{"formula": "amorphous InGaZnO4 with a surface OH density of 6.9 nm⁻²", "case": "surface O atom (bonded to Ga, and to W of the adsorbate; 0.6 Å below the adsorbate-free surface's top heavy atom) beside the adsorbed product of the step O-WF5* + H2O → O-WF4(OH)* + HF (earlier: WF6 binds at O-H and loses F as HF), surface coverage 0.86 nm⁻²", "xc": "r2SCAN+rVV10", "remark": "one small patch, and a learned potential made the glass; the surface is metastable, as it has a lower form; the product may have lower forms", "O–Ga bond length [angstrom]": 1.89, "surface–adsorbate O–W bond length [angstrom]": 1.80}